DFT results

tetragonal NiPdGe (No. 129), (110)-plane biaxial strain: -0.75%
functional: HSE06
near-Fermi-level density of states (DOS, window half-width ≈ 0.2 eV): 0.130 states/eV per atom
strain-induced change in total energy: 1.616 meV atom⁻¹
mean biaxial stress (tension positive): -2.640 GPa

orthorhombic Au2Y3 (No. 65)
functional: r2SCAN
near-Fermi-level density of states (DOS, window half-width ≈ 0.2 eV): 1.006 states/eV per atom
intraband plasma frequency ω_p (isotropic average): 3.107 eV
direction-averaged ρλ: 18.40 10⁻¹⁶ Ω m²

rhombohedral ordered Sn0.3Si0.7 (No. 160), with the lattice vectors of Ge3Si7
functional: r2SCAN
near-Fermi-level density of states (DOS, window half-width ≈ 0.2 eV): 0.084 states/eV per atom

Sc2RuIr (P4/mmm)
functional: LDA
remark: doubtful
near-Fermi-level density of states (DOS, window half-width ≈ 0.2 eV): 0.434 states/eV per atom
Fermi velocity averaged over the Fermi surface: 6.361 10⁵ m/s